DFT results

MgMnTe<sub>2</sub> (P-4m2, tetragonal) was studied in r2SCAN meta-GGA (remark: not the ground state; doubtful: it includes the strain energy of another functional's geometry), where its formation energy per atom equals -0.8 eV per atom.
Within PET-OMAD-S (machine-learned potential), ordered Ge<sub>0.75</sub>Si<sub>0.25</sub> (P-4m2, tetragonal) is found to have a formation energy per atom of 0.0 eV per atom.
Within DFT-LDA, MgGe<sub>2</sub>O<sub>3</sub> (P4mm, tetragonal) is found to have a formation energy per atom of -1.6 eV per atom.
Within DFT-LDA, Ca2AuAg (Fm-3m) is found to have a formation energy per atom of -0.6 eV per atom.
Within r²SCAN+rVV10, ordered W<sub>0.5</sub>Mo<sub>0.5</sub>Te<sub>2</sub> (P-6m2, hexagonal) is found to have a formation energy per atom of -0.2 eV per atom.
Within r²SCAN+rVV10, Ta2Mo2Se7Te (Pm) (remark: doubtful: it includes the strain energy of another functional's geometry) is found to have a formation energy per atom of -0.7 eV per atom.
Ni<sub>3</sub>Al<sub>4</sub> (C2/m, monoclinic) was studied in AM05 (remark: doubtful: it includes the strain energy of another functional's geometry), where its formation energy per atom equals -0.5 eV per atom.
Mo3ReS8 (#187) was studied in PBE+D3(BJ), where its formation energy per atom equals -0.9 eV per atom.